First-principles data

Na$_2$HfF$_6$ [#150]
functional: r2SCAN
heat of formation: -3.64 eV atom⁻¹

LaRhSeO6 [P312]
functional: r2SCAN
heat of formation: -1.70 eV atom⁻¹

Sc$_2$In [#194]
functional: r2SCAN
heat of formation: -0.48 eV atom⁻¹

ThTe$_2$ [#71]
functional: r²SCAN+rVV10
heat of formation: -1.41 eV atom⁻¹

NaLiRa2F6 [P4/mmm]
functional: r²SCAN+rVV10
heat of formation: -3.71 eV atom⁻¹

BiCuO$_3$ [#161]
functional: r2SCAN
heat of formation: -0.92 eV atom⁻¹

Ti$_2$O$_2$NI [#11]
functional: optB86b-vdW
heat of formation: -2.13 eV atom⁻¹

Sn2OBrF [C2/m]
functional: rev-vdW-DF2
heat of formation: -1.46 eV atom⁻¹

Cs2NaRhF6 [No. 166]
functional: r²SCAN+rVV10
heat of formation: -2.69 eV atom⁻¹

BaAuSi [#187]
functional: PBEsol
heat of formation: -0.62 eV atom⁻¹

LaI5 [P21/m]
functional: r²SCAN+rVV10
heat of formation: -1.18 eV atom⁻¹

TiMoSn [Cmcm]
functional: r2SCAN
heat of formation: -0.16 eV atom⁻¹

MgPtHg$_8$ [#123], no spin
functional: r2SCAN
heat of formation: 0.03 eV atom⁻¹

inverse Heusler Fe$_2$RhGe
functional: PBE
heat of formation: -0.20 eV atom⁻¹

RbAg2HS2 [I4mm]
functional: r2SCAN
heat of formation: -0.48 eV atom⁻¹

Zr$_3$O [#167]
functional: r²SCAN+rVV10
heat of formation: -1.55 eV atom⁻¹

Tl2HgSnS4 [I-42m]
functional: r2SCAN
heat of formation: -0.43 eV atom⁻¹

LuBr$_3$ [#194]
functional: r²SCAN+rVV10
heat of formation: -1.94 eV atom⁻¹

Sr2CdP2 [Pmmn]
functional: r2SCAN
heat of formation: -1.04 eV atom⁻¹

LaPtGe [#187]
functional: r2SCAN
heat of formation: -1.18 eV atom⁻¹

ordered ThSb$_{0.5}$As$_{0.5}$ [#166]
functional: PBEsol
heat of formation: -1.15 eV atom⁻¹

PbSc2S4 [Pnma]
functional: r²SCAN+rVV10
heat of formation: -1.79 eV atom⁻¹

SnWO4 [C2/c]
functional: HSE06
heat of formation: -1.78 eV atom⁻¹
experimental value: SnWO4 (phase not stated): formation enthalpy = -1163 kJ/mol (298 K)

SrCu2As4 [I4/mmm]
functional: r2SCAN
heat of formation: -0.30 eV atom⁻¹